Simulation summary

Q: What does optB88-vdW//rev-vdW-DF2 give for SiH3SiH2 on CoSi(100), Co/Si-terminated, precovered with EtCp at 1.9 nm⁻² (1.56 nm² cell) (remark: the same calculation in rev-vdW-DF2 missed its lab check on clean surfaces; the clean surface's cell may differ in width)?
A: The adsorption energy difference from the bare surface (positive if weaker) is -0.05 eV.